First-principles data

According to r2SCAN+rVV10, TaPtSe2Te2 (space group P-3m1) has a N(E) within ~0.4 eV of EF of 0.352 states/eV per atom. At the OFR2 level, a neutral silver-on-cobalt antisite defect in CoAgCu4 (space group P4mm) (supercell size: 54 atoms) shows a N(E) within ~0.4 eV of EF of 0.500 states/eV per atom, a spin polarization near EF of -38.66 %, a total magnetization of the cell of 12.51 μ_B and a maximum local spin moment of 1.666 μ_B. According to SOGGA11, germanium on the carbon site in Nb2AlC MAX phase (space group P6_3/mmc) (1 of 8 replaced) has a N(E) within ~0.4 eV of EF of 0.418 states/eV per atom. At the r2SCAN+rVV10 level, MgY2Ni (space group P4/mmm) shows a N(E) within ~0.4 eV of EF of 0.696 states/eV per atom. According to r2SCAN+D3(BJ), Sb substituting for Te in PuNTe (space group P4/nmm) (25% Sb) has a N(E) within ~0.4 eV of EF of 0.758 states/eV per atom, a spin polarization near EF of 68.60 %, a total magnetization of the cell of 16.23 μ_B and a maximum local spin moment of 3.770 μ_B. At the PBEsol level, lithium on the magnesium site (next to 1 Au, 8 Mg and 3 Pt) in Mg7Pt2Au2 (space group Imm2) (2.86% Li-doped) shows a N(E) within ~0.4 eV of EF of 0.344 states/eV per atom. According to r2SCAN+rVV10, nickel on the copper site in infinite-layer CaCuO2 (1 of 8 replaced) (remark: doubtful: the cells may be in different spin or electronic states, so their differences needn't come from the stated change) has a N(E) within ~0.4 eV of EF of 0.161 states/eV per atom. At the r2SCAN+SOC level, HfIn2 (space group I41/amd) shows a N(E) within ~0.4 eV of EF of 0.351 states/eV per atom. According to HSE06, TiSb3P (space group Pm) has a N(E) within ~0.4 eV of EF of 0.461 states/eV per atom and a highest Γ-point phonon frequency of the simulation cell of 348.7 1/cm. According to r²SCAN, Fe13In2Ga (space group Amm2) has a N(E) within ~0.4 eV of EF of 0.543 states/eV per atom, a spin polarization near EF of -42.88 %, a maximum local spin moment of 2.806 μ_B and a ΔE_mix vs. Amm2 Fe13Ga3 and Amm2 Fe13In3 of 14.28 meV per atom. According to r2SCAN+rVV10, titanium on the scandium site (next to 2 As and 3 S) in Sc8As4S3 (space group C2/m) (1 of 16 replaced) has a N(E) within ~0.4 eV of EF of 0.423 states/eV per atom. At the r²SCAN level, cadmium on the palladium site (site 1 of 3) in Sr2Pd4InAs3 (space group C222) (1 of 12 replaced) shows a N(E) within ~0.4 eV of EF of 0.470 states/eV per atom. At the PBEsol level, a neutral scandium-on-iron antisite defect in Sc2Fe3Ir (space group R-3m) (supercell size: 24 atoms) shows a N(E) within ~0.4 eV of EF of 0.904 states/eV per atom, a spin polarization near EF of -9.08 %, a total magnetization of the cell of 15.75 μ_B and a maximum local spin moment of 1.827 μ_B. According to HSE06, zinc on the silver site (site 4 of 5) in Ag5CuAl4 (space group Pm) (1 of 20 replaced) has a N(E) within ~0.4 eV of EF of 0.223 states/eV per atom. According to HSE06, nickel on the ruthenium site in TaRuPd2 (space group P4/mmm) (1 of 8 replaced) has a N(E) within ~0.4 eV of EF of 0.412 states/eV per atom. At the vdW-DF-C09 level, silver on the magnesium site in SrMg2AuGa (space group I4mm) (1 of 10 replaced) shows a N(E) within ~0.4 eV of EF of 0.552 states/eV per atom. According to r2SCAN+SOC, a neutral Hf vacancy (site 2 of 3) in Hf5TiC2N4 (space group P-3m1) (36-atom cell) has a N(E) within ~0.4 eV of EF of 0.187 states/eV per atom. According to rVV10, TiMo3S7Te (space group P3m1) has a N(E) within ~0.4 eV of EF of 0.253 states/eV per atom, a spin polarization near EF of 19.53 % and a maximum local spin moment of 0.417 μ_B. At the r2SCAN+rVV10 level, selenium on the antimony site in Ge2SbS3 (space group P-1) (1 of 6 replaced) shows a N(E) within ~0.4 eV of EF of 0.171 states/eV per atom. According to LDA, palladium on the copper site in BaNiCu2 (space group R-3m) (1 of 16 replaced) has a N(E) within ~0.4 eV of EF of 0.617 states/eV per atom. According to PBEsol, Sc substituting for Ta (site 2 of 4) in Ta8RuAlC6 (space group P-6m2) (12.5% Sc) has a N(E) within ~0.4 eV of EF of 0.376 states/eV per atom. According to r2SCAN+SOC, a neutral Pd vacancy (next to 2 Ca and 10 Pd) in CaPd7 (space group Fm-3m) (32-atom cell) has a N(E) within ~0.4 eV of EF of 1.087 states/eV per atom. At the r²SCAN level, Ti substituting for Cu in triclinic CuWO4 (space group P-1) (1 in 4) (remark: not the ground state) shows a N(E) within ~0.4 eV of EF of 0.204 states/eV per atom, a spin polarization near EF of -89.18 %, a total magnetization of the cell of 1 μ_B and a maximum local spin moment of 0.355 μ_B. According to BEEF-vdW, Zr2NiGeSi (space group C2/m) has a N(E) within ~0.4 eV of EF of 0.551 states/eV per atom.